DFT results

Compound  Symmetry  Functional  ε(0)  experiment
pyrite FeS2  Pa-3, No. 205  r²SCAN  18.4  static permittivity = 26.31 (infrared reflectivity oscillator fit)
AlGaS3  Cmc21, No. 36  r²SCAN and r²SCAN+rVV10  9.5  -